We ran r²SCAN on Zr2MoBCN (Cmcm) and found that its B0 is 267 GPa.
When the lanthanum silver aluminum boride La11AgAl6B60 (P4/mmm) is calculated with GGA-PBEsol, the B0 is 156 GPa.
When the lithium silver selenide LiAgSe (F-43m) is calculated with r²SCAN, the B0 is 49 GPa.
We ran r²SCAN on SnGe20Si11 (I-42m) and found that its B0 is 79 GPa.